First-principles data

wurtz-stannite Cu2CdSiS4 (temperature: 300, bands: hse06, carriers: holes, doping: 19) was studied in r2SCAN's bands fitted to HSE06's (with spin-orbit coupling), where its E_CBM − E_VBM of the bands used (HSE06+SOC) equals 2.33 eV.
Within r2SCAN's bands fitted to HSE06's (with spin-orbit coupling), orthorhombic iron disilicide is found to have an E_CBM − E_VBM of the bands used (HSE06+SOC) of 1.60 eV.
hexagonal Sr3Rh(CN)3 (P6_3/m, #176) was studied in r2SCAN's bands fitted to HSE06's (with spin-orbit coupling), where its E_CBM − E_VBM of the bands used (HSE06+SOC) equals 1.43 eV.
rhombohedral Lu6MoO12 (temperature: 900, bands: hse06, carriers: electrons, doping: 19) was studied in r2SCAN's bands fitted to HSE06's (with spin-orbit coupling), where its E_CBM − E_VBM of the bands used (HSE06+SOC) equals 3.60 eV.
monoclinic GaSbS4 (P2/m, #10) was studied in r2SCAN's bands fitted to HSE06's (with spin-orbit coupling), where its E_CBM − E_VBM of the bands used (HSE06+SOC) equals 1.00 eV.
Within r2SCAN's bands fitted to HSE06's (with spin-orbit coupling), chalcopyrite BeSnAs2 (I-42d, #122) is found to have an E_CBM − E_VBM of the bands used (HSE06+SOC) of 1.14 eV.
Within r2SCAN's bands fitted to HSE06's (with spin-orbit coupling), cubic ordered Mg0.75Hg0.25S (P-43m, #215) is found to have an E_CBM − E_VBM of the bands used (HSE06+SOC) of 2.98 eV.
Within r2SCAN's bands fitted to HSE06's (with spin-orbit coupling), tetragonal Ga4SnSb2Te (I-42m, #121) is found to have an E_CBM − E_VBM of the bands used (HSE06+SOC) of 0.61 eV.
chalcopyrite copper aluminium disulphide was studied in r2SCAN's bands fitted to HSE06's (with spin-orbit coupling), where its E_CBM − E_VBM of the bands used (HSE06+SOC) equals 3.16 eV.
Within r2SCAN's bands fitted to HSE06's (with spin-orbit coupling), trigonal CaMg5Sb4 (P-3m1, #164) is found to have an E_CBM − E_VBM of the bands used (HSE06+SOC) of 0.67 eV.
Within r2SCAN's bands fitted to HSE06's (with spin-orbit coupling), orthorhombic MgZn2S3 (Cmc2_1, #36) is found to have an E_CBM − E_VBM of the bands used (HSE06+SOC) of 3.86 eV.
monoclinic Ga2Te2Se (Cc, #9) (temperature: 600, bands: hse06, carriers: electrons, doping: 19) was studied in r2SCAN's bands fitted to HSE06's (with spin-orbit coupling), where its E_CBM − E_VBM of the bands used (HSE06+SOC) equals 1.71 eV.
Within r2SCAN's bands fitted to HSE06's (with spin-orbit coupling), tetragonal AgMg2InTe4 (I-42m, #121) is found to have an E_CBM − E_VBM of the bands used (HSE06+SOC) of 1.81 eV.
tetragonal CuZn2AlTe4 (I-42m, #121) was studied in r2SCAN's bands fitted to HSE06's (with spin-orbit coupling), where its E_CBM − E_VBM of the bands used (HSE06+SOC) equals 2.03 eV.
Within r2SCAN's bands fitted to HSE06's (with spin-orbit coupling), BaSiN2 (Cmce) is found to have an E_CBM − E_VBM of the bands used (HSE06+SOC) of 4.14 eV.
Within r2SCAN's bands fitted to HSE06's (with spin-orbit coupling), sulvanite-type copper vanadium telluride is found to have an E_CBM − E_VBM of the bands used (HSE06+SOC) of 1.00 eV.
CaPb3Te4 (Cmmm) was studied in r2SCAN's bands fitted to HSE06's (with spin-orbit coupling), where its E_CBM − E_VBM of the bands used (HSE06+SOC) equals 0.32 eV.
Within r2SCAN's bands fitted to HSE06's (with spin-orbit coupling), orthorhombic MgZn2Se3 (Cmc2_1, #36) (temperature: 900, bands: hse06, carriers: electrons, doping: 19) is found to have an E_CBM − E_VBM of the bands used (HSE06+SOC) of 2.79 eV.
rhombohedral Bi2SeS2 (R-3m, #166) was studied in r2SCAN's bands fitted to HSE06's (with spin-orbit coupling), where its E_CBM − E_VBM of the bands used (HSE06+SOC) equals 0.46 eV.
Within r2SCAN's bands fitted to HSE06's (with spin-orbit coupling), hexagonal Na3P (P63/mmc) is found to have an E_CBM − E_VBM of the bands used (HSE06+SOC) of 1.08 eV.
Within r2SCAN's bands fitted to HSE06's (with spin-orbit coupling), tetragonal RbInTe2 (I4/mcm, #140) is found to have an E_CBM − E_VBM of the bands used (HSE06+SOC) of 1.58 eV.
Within r2SCAN's bands fitted to HSE06's (with spin-orbit coupling), monoclinic Ag2Ga2Te3S (C2, #5) (temperature: 600, bands: hse06, carriers: holes, doping: 19) is found to have an E_CBM − E_VBM of the bands used (HSE06+SOC) of 1.32 eV.
Within r2SCAN's bands fitted to HSE06's (with spin-orbit coupling), Ag2CdSiTe4 (I-4) is found to have an E_CBM − E_VBM of the bands used (HSE06+SOC) of 1.26 eV.
Within r2SCAN's bands fitted to HSE06's (with spin-orbit coupling), cubic ordered Cd0.25Zn0.75S (P-43m, #215) is found to have an E_CBM − E_VBM of the bands used (HSE06+SOC) of 2.97 eV.